We ran transition-state theory on ωB97M-V//r2SCAN+rVV10 on tris(dimethylamino)silane adsorbed on a full inhibitor layer of (dimethylamino)trimethylsilane (bound by SiMe3(NMe2) + H* → SiC3H9* + C2H7N; 2.8 per nm²), less one molecule per cell, on a-SiO$_{2}$ (4.1 OH/nm²) (A = 1.45 nm², P = 10 Pa) (remark: not checked against measurements; one patch of a glass that a learned potential made; the slab has a lower form; with estimated vibrations) and found that its log10 θ$_{eq}$ of the intact molecule at 250 °C, neglecting reactions is -7.4.